| Crystal | Space group | Functional | Remark | Mixing enthalpy with respect to Cmmm Fe5Ni7 and Cmmm Pd5Ni7 [meV/atom] |
|---|---|---|---|---|
| Fe4PdNi7 | Cmmm | HSE06 hybrid DFT | doubtful: it includes the strain energy of another functional's geometry | -14.23 |